PON in I212121
functional: at 532 nm, r²SCAN carried to HSE06's gap by Miller's rule
d for like polarisations at 532 nm in the best direction: 2.85 pm/V
powder's d at 532 nm: 2.09 pm/V
phase-matched d²/n³ at 532 nm: 0.71 pm²/V²
largest phase-matched effective d at 532 nm: 1.92 pm/V